Calculated properties

DFT-HSE06 run on ZB indium monophosphide, antisite P on the In sublattice, charge +1, spin 1/2, about C3v symmetry, nucleus: P with 4 P at 2.28 to 2.61 Å, part of the defect, 2.61 Å from the atom with the most spin (remark: its structure isn't quite that of the measured centre; the isotropic part lacks core polarization) finished: ³¹P HFC Axx (principal value of smallest magnitude) = 2314 MHz, intermediate-magnitude principal value of the ³¹P hyperfine tensor = 2314 MHz, ³¹P principal hyperfine coupling constant (largest in magnitude) = 2389 MHz
DFT-HSE06 run on cubic gallium monophosphide, Cr-for-Ga substitution, charge 0, spin 3/2, about C3v symmetry, nucleus: P with 4 Ga at 2.36 to 2.37 Å, 5.93 Å from the atom with the most spin, mean of 6 alike (remark: the isotropic part lacks core polarization) finished: ³¹P HFC Axx (principal value of smallest magnitude) = -1.20 MHz, intermediate-magnitude principal value of the ³¹P hyperfine tensor = -1.24 MHz, ³¹P principal hyperfine coupling constant (largest in magnitude) = -5.77 MHz